Compound, Space group, Case, Theory, Remark, Result
CH₃CNCH on the mixed aluminum/iridium-terminated IrAl (110) surface, -, -, RPBE//rev-vdW-DF2, the same calculation in rev-vdW-DF2 missed its lab check, E_f [CH₄(g)/NH₃(g)/H₂(g) reference] 4.45 eV
5-layer stack of BN in Ab Bc Ab Ba Cb stacking, -, "sites lettered from the bottom, anions in capitals", HSE06 on r2SCAN+rVV10 geometries, not checked against measurements, calculated bandgap 5.49 eV
hydrogen segregated at the Ru(0001)∥O-terminated α-quartz SiO₂(0001) coincidence interface, -, "substituting for Ru 1.4 Å from the interface plane, towards the SiO2, one solute atom per 0.82 nm², matched at 13:4 surface cells, rotated by 13.9°, SiO2 strained by -0.9% and -0.9%", r2SCAN, "not checked against measurements; an idealized interface, with no sites tried inside the SiO2; the solute relaxes over 1 Å off that site", "impurity segregation energy, bulk Ru interstitial site as zero (negative = exothermic segregation) -0.09 eV"
wurtzite GaN, P63mc, "interstitial B, charge +3, no free-carrier scattering, averaged over directions", HSE06 (partly with r2SCAN force constants) + T-matrix and Boltzmann transport, "the same calculation in r2SCAN missed its lab check on dopants that give free carriers; the defect's scattering is probably a little low; from a small supercell, whose images affect the defect strongly", "threshold defect concentration (10% decrease in lattice thermal conductivity κ_lat, 300 K) 1.6e+18 cm^-3; threshold defect concentration (50% decrease in lattice thermal conductivity κ_lat, 300 K) 2.7e+19 cm^-3"
copper, Fm3̄m, "atomic hydrogen adsorbed on the (111) surface, unreconstructed, with the A step (close-packed, with a square microfacet), on the vicinal (557) surface with terraces 12.4 Å wide, one H per 7.6 Å of step, with H in the terrace's middle, in an hcp hollow, bonded to 3 Cu of the terrace", PBEsol, not checked against measurements, energy relative to the most stable terrace site 0.03 eV
diamond cubic silicon, -, "hafnium interstitial, net spin 3 μB at charge +1 and 2 μB at charge 0", r2SCAN, the spin is unsure; such values missed their lab check, full width at half maximum of the emission band at 0 K for electron capture at charge +1 0.08 eV; 0 K emission peak width (FWHM) for capture of a VBM hole by the 0 charge state 0.09 eV
"Cu₂O(100) with bridging OH at an areal density of 5.6/nm², standing in for copper's native oxide", -, "reaction O-H* + CoCp(CO)2 → O-Co(CO)2* + CpH (CoCp(CO)2 = dicarbonyl(cyclopentadienyl)cobalt), 1.43 nm² cell", HSE06-D3(BJ)//r2SCAN+rVV10, not checked against measurements; a structure isn't fully relaxed, "reaction energy to the fully separated products, referenced to the separated reactants 1.27 eV; by-product desorption energy 0.56 eV"
"hexafluoroacetylacetone (enol) adsorbed on 4H-SiC(0001), with one OH on each top Si atom", -, "coverage 1.02 per nm², intact", r2SCAN+rVV10, an idealized termination, adsorbate net charge from Bader analysis -0.01 e; change in vacuum level on adsorption 0.04 eV
a free-standing (011) film of 3 cation layers cut from non-polar orthorhombic (Pbcn) Hf0.5Zr0.5O2, -, "indexed on a 4.9 × 5.7 × 5.2 Å cell, Hf and Zr in alternate planes, bare", one-shot HSE06 on r2SCAN+rVV10 orbitals and geometries, not checked against measurements; it may have no barrier to the lower form; only metastable; the k-mesh can miss a band edge, ionisation energy on the higher-vacuum-level side 7.80 eV; surface ionization potential on the side where the vacuum level lies lower 7.37 eV; electron affinity of the surface with the higher vacuum level 2.85 eV; χ (surface with lower E_vac) 2.42 eV; calculated bandgap (counting any surface states) 4.95 eV
gas-phase reaction In(NMe2)2(OH) → In(NMe2)(OH) + NMe2, -, -, a collision-limit estimate on PBE0-D3(BJ), not checked against measurements, log10 of the upper-bound first-order rate constant (s⁻¹) in the high-pressure limit at 200 °C -3.0; log10 of the upper-bound first-order rate constant (s⁻¹) in the high-pressure limit at 300 °C 1.0; log10 of the upper-bound first-order rate constant (s⁻¹) in the high-pressure limit at 400 °C 3.7
hafnon (hafnium silicate), -, "nitrogen–hydrogen defect pair (N_O–Hᵢ), charge +2, C1 symmetry, local vibrational mode: the 3rd highest of 4, an asymmetric O-N-Si stretch, in a phonon gap", PBEsol at r2SCAN's lattice, "its lab check passed, but had no case like this", wave number within the harmonic approximation 831 cm⁻¹
gas-phase reaction SiH3Br → SiH3 + Br, -, -, PBE0-D3(BJ), -, "r(Si-Br), leaving ligand, reactant geometry 2.217 Å; total bond order to the leaving ligand (Wiberg-Mayer analysis) 0.96; relaxed force constant (1/compliance constant) of the scissile bond 234 N/m; Bader charge of the leaving ligand in the reactant -0.72 e; De (frozen fragment geometries) 398 kJ/mol"
amorphous 1:1:4 indium-gallium-zinc oxide, -, "Zn atom (bonded to 4 O; 3.40 Å from the defect) at interstitial H (charge -1; as H on metal; nearest metals Zn at 1.7 Å, In at 2.0 Å, Zn at 2.4 Å, Zn at 3.1 Å and Ga at 3.3 Å)", HSE06 on r2SCAN geometries, such values missed their lab check; a learned potential made the glass; usually not the lowest form at this charge, C_Q (e²qQ/h) of ⁶⁷Zn 33.6 MHz
clean tungsten (110) versus OH-terminated amorphous InGaZnO₄ (6.9 OH/nm²), -, "initial uptake of tetrakis(dimethylamido)hafnium after the inhibitor (dimethylamino)trimethylsilane (100 Pa; a full layer wherever it stays), precursor at 10 Pa", transition-state theory on optB88-vdW//r2SCAN+rVV10 (no better than guessing on published processes), "r2SCAN+rVV10 missed its lab check on sticking probabilities; first steps on ideal surfaces, not a film's selectivity; one patch of a glass that a learned potential made; the slab has a lower form; this approach missed its lab check on selectivity; uptake on InGaZnO4 is rough; uptake on W(110) may be too high", orders of magnitude by which uptake on W(110) is faster than on InGaZnO₄ at 150 °C 20.0; orders of magnitude by which uptake on W(110) is faster than on InGaZnO₄ at 250 °C 15.9; orders of magnitude by which uptake on W(110) is faster than on InGaZnO₄ at 350 °C 13.2
amorphous In-Zn oxide (In:Zn = 1:2), -, "O atom (bonded to 2 In and 2 Zn; 3.97 Å from the defect) at interstitial H (charge +1; as a hydroxyl; nearest metals Zn at 2.3 Å, Zn at 2.4 Å, In at 2.4 Å, Zn at 2.4 Å and In at 2.8 Å)", LAK on r2SCAN geometries, such values missed their lab check; a learned potential made the glass, nuclear quadrupole coupling constant C_Q of ¹⁷O 3.23 MHz
amorphous Si₃N₄ with 4.3×10¹⁴ cm⁻² NH₂ and 4.3×10¹⁴ cm⁻² NH, -, "reaction N-H* + HfCl4 → N-HfCl3* + HCl at a full inhibitor layer of butanoic acid (bound by nPrCOOH + NH2* → C4H7O2* + NH3; 4.3 per nm²), less one molecule per cell,, 1.16 nm² cell, gas at 10 Pa", transition-state theory on optB88-vdW//r2SCAN+rVV10, not checked against measurements; its edge-sharing tetrahedra may be unusually reactive; one patch of a glass that a learned potential made; the slab has a lower form; with estimated vibrations, "activation energy for reaction out of the adsorbed state from the Arrhenius equation at 250 °C 1.65 eV; log10 k_fwd (k_fwd in s⁻¹, adsorbed reactant) at 250 °C -2.7; lg(k_rev/s⁻¹), T = 250 °C 7.7; log10 of the fraction of impinging molecules that react at 250 °C -6.2"